## tetragonal Ba3Fe2O5Te(101) surface in P4/mmm, top layer half a layer of BaTe, then O
r2SCAN results
onset of empty surface states below the bulk CB edge: 0.23 eV
average surface stress (f_xx + f_yy)/2 (positive in tension): -1.0 N/m

## monoclinic barium vanadium oxide Ba2V3O9(001) surface in P21, top layer O, then BaO
r2SCAN results
onset of empty surface states below the bulk CB edge: 0.10 eV
average surface stress (f_xx + f_yy)/2 (positive in tension): 0.7 N/m

## Ba5ZrN4F2 in Amm2, (100) surface, ending in half a plane of BaF2 over Ba2N
r2SCAN results
onset of empty surface states below the bulk CB edge: 0.54 eV
average surface stress (f_xx + f_yy)/2 (positive in tension): 0.6 N/m

## tetragonal KNa2BN2(110) surface in I4/mmm, top layer half a layer of Na, then KBN2
r2SCAN results
onset of empty surface states below the bulk CB edge: 1.36 eV
average surface stress (f_xx + f_yy)/2 (positive in tension): -0.1 N/m

## hexagonal beryllium nitride Be3N2(11-20) surface in P63/mmc, top layer Be3N2, then Be3N2
r2SCAN results
onset of empty surface states below the bulk CB edge: 0.29 eV
average surface stress (f_xx + f_yy)/2 (positive in tension): 1.6 N/m

## monoclinic Mg6SeS5(10-1) surface in C2/m, top layer Mg6SeS5, then Mg6SeS5
r2SCAN results
onset of empty surface states below the bulk CB edge: 0.14 eV
average surface stress (f_xx + f_yy)/2 (positive in tension): 1.7 N/m

## antifluorite Li2O(331) surface, top layer Li, then O
r2SCAN results
onset of empty surface states below the bulk CB edge: 1.95 eV
average surface stress (f_xx + f_yy)/2 (positive in tension): 0.8 N/m

## Sr3NF3 in Pm-3m, (210) surface, ending in half a plane of SrF2 over Sr2NF
r2SCAN results
onset of empty surface states below the bulk CB edge: 0.74 eV
average surface stress (f_xx + f_yy)/2 (positive in tension): 0.2 N/m

## β-MoO3(110) surface, top layer 2 O, then Mo2O3
r2SCAN results
onset of empty surface states below the bulk CB edge: 0.39 eV
average surface stress (f_xx + f_yy)/2 (positive in tension): 1.2 N/m

## monoclinic Ca4SiN4(10-1) surface in P21/c, top layer Ca, then Ca and 2 N
r2SCAN results
onset of empty surface states below the bulk CB edge: 0.60 eV
average surface stress (f_xx + f_yy)/2 (positive in tension): 1.5 N/m

## orthorhombic CdSiAsP(001) surface in I212121, top layer half a layer of As, then CdSi
r2SCAN results
onset of empty surface states below the bulk CB edge: 0.43 eV
average surface stress (f_xx + f_yy)/2 (positive in tension): 1.4 N/m

## MnP4 in Cc, (010) surface, ending in 2 P over P
r2SCAN results
onset of empty surface states below the bulk CB edge: 0.63 eV
average surface stress (f_xx + f_yy)/2 (positive in tension): 0.4 N/m